Simulation summary

According to GGA-PBEsol, the (100) facet of Si3C2Ge (Imm2) (thickness t = 6.4 Å) has an electron affinity χ of 4.81 eV.
At the GGA-PBE level, the (11-20) facet of MgZn2O3 (P3m1) (thickness t = 6.5 Å) shows an electron affinity χ of 3.89 eV.